DFT results

rev-vdW-DF2 gives the band of the antisymmetric C-H stretch of CH3 bonded to C (2 modes per cell) at the reacting site after the step O-MoCl4* + AlEt3 → O-MoEtCl3* + AlEt2Cl (earlier: MoCl5 binds at O-H and loses Cl as HCl) on α-cristobalite SiO2(101) with 4.9 single silanols per nm² (1.6 nm² cell) (remark: not checked against measurements; the product may have lower forms) an infrared intensity (per cell, field normal to the surface) of 2.5 km/mol.